Calculated properties

[HSE] an O vacancy near the interface of amorphous ZrO2 on amorphous Al2O3, 1.8 Å into the amorphous ZrO2 from interface 1, at a site bonded to 4 Zr (remark: one site in one model; the glass itself may hold the carrier; a lower structure may be missing; this method missed its lab check): +2/+1 CTL referenced to the VBM of amorphous ZrO2 = 4.51 eV, trap depth below the conduction band of amorphous ZrO2, +2/+1 transition = 0.55 eV, +2/+1 CTL referenced to the VBM of amorphous Al2O3 = 4.56 eV, trap depth below the conduction band of amorphous Al2O3, +2/+1 transition = 0.88 eV
[TASK] V_O defect in the interface region of a-ZrO2 on a-SiO2, within a-SiO2, 3.1 Å beyond interface 1, first shell of 2 Si (remark: one site in one model; a metastable level in HSE06; the same calculation in HSE06 missed its lab check): +2/+1 CTL referenced to the VBM of amorphous ZrO2 = 2.53 eV, +1/0 CTL referenced to the VBM of amorphous ZrO2 = 2.48 eV